HSE06 on r2SCAN geometries gives a Ga atom (neighbours O at 1.83, 1.83, 1.87 and 1.88 Å; nearest metal Zn at 3.00 Å; 3.16 Å from the defect) at an O vacancy holding two H (charge +1; as two H on metals; the missing O was bonded to 1 In, 1 Ga and 2 Zn; nearest metals Ga at 1.7 Å, Zn at 1.9 Å, Zn at 2.3 Å, In at 2.8 Å and Zn at 3.5 Å) in amorphous indium gallium zinc oxide with an atomic ratio of In:Ga:Zn = 1:3:2 (remark: a learned potential made the glass; this form is never the stable one in HSE06) a local s spin magnetization inside the PAW sphere of -0.001 electrons, an on-site p spin magnetisation within the PAW radius of -0.001 electrons and a local d spin magnetization in the PAW sphere of 0.001 electrons.

r2SCAN with HSE06 band edges + a hydrogenic model with r2SCAN's band mass gives an Au interstitial in bixbyite In2O3 (remark: a lower state may be missing; spin-orbit coupling matters here, and is left out; less sure for a partly filled d or f shell; the host's gap may be too narrow) a (+/0) donor level above the valence band of 2.58 eV and a donor ionization energy (+/0) of 0.03 eV.